{"compound": "two-atom system of uncharged Fe and Sr in free space", "system": "lowest state found, E(AB) − E(A) − E(B)", "method": "scalar-relativistic PBE0", "remark": "not checked against measurements", "interatomic potential energy U(r) at r = 2 Å [eV]": 1.548, "interatomic potential energy U(r) at r = 2.2 Å [eV]": 0.745, "interatomic potential energy U(r) at r = 2.4 Å [eV]": 0.061}